DFT results

We ran rev-vdW-DF2 on the elementary step CCH2CH2CH(O)CHC* + O* → CCH2CHCH(O)CHC* + OH* on Ru(0001) and found that its stretched C-H bond length in the TS geometry (bond breaking) is 1.47 Å, its TS H···O distance (bond formation) is 1.33 Å, its magnitude of the imaginary frequency at the transition state in the rigid-slab approximation is 1582 cm⁻¹, its net Bader charge on the adsorbate in the activated complex is -2.11 e and its zero-point vibrational energy correction to the forward reaction barrier is -0.22 eV.
We ran rev-vdW-DF2 on the decomposition of chemisorbed or physisorbed CH3CH(CH2)NCH to surface-bound CH3CH(CH)NCH and H on Al/Co-terminated CoAl(110) and found that its stretched C-H bond length in the TS geometry (bond breaking) is 1.75 Å, its magnitude of the imaginary frequency at the transition state in the rigid-slab approximation is 717 cm⁻¹, its net Bader charge on the adsorbate in the activated complex is -1.74 e and its zero-point vibrational energy correction to the forward reaction barrier is -0.15 eV.